{"compound": "KNaH2S2", "space_group": "Pm", "system": "-0.5% biaxial strain in the (001) plane", "method": "GW (G₀W₀@LDA)", "calculated band gap [eV]": 4.94}
{"compound": "2H-plumbous iodide", "system": "under biaxial strain of +1.5% in the (0001) plane", "method": "GW (G₀W₀@PBE)", "calculated band gap [eV]": 3.05, "experimental value": "unstrained PbI2 (2H, P-3m1): band gap 2.55 eV (series limit of Wannier exciton lines, optical absorption)"}
{"compound": "ordered W₀.₅Mo₀.₅N", "space_group": "Imm2", "method": "PBEsol", "density of states within about 0.4 eV of the Fermi level [states/eV per atom]": 0.541}
{"compound": "spinel ZnY₂Se₄", "method": "PET-OMat-S (machine-learned potential)", "volume [Å³/atom]": 27.4}